Calculated properties

h-BN by SCAN -> electron band mass 0.53 m0
ordered Hf0.5Zr0.5N (space group P-6m2), cell parameters taken from HfNbN2 by PBEsol -> average nearest-neighbor distance 2.215 Å, avg. NN distance at the Zr site (6 neighbors) 2.234 Å
O6RuSn2Ta (space group Pmm2) by MACE-MPA-0 (machine-learned potential) -> frequency of the lowest Γ-point optical mode (negative values denote imaginary frequencies) -88.94 cm-1
I2O5 (space group P21/c), +3% biaxial strain in the (010) plane, other dimensions held by PBEsol -> directionally averaged hole effective mass (harmonic mean) 2.729 m0, energy difference ΔE with respect to the unstrained lattice 4.862 meV atom⁻¹, avg. in-plane stress (+ = tension) 1.555 GPa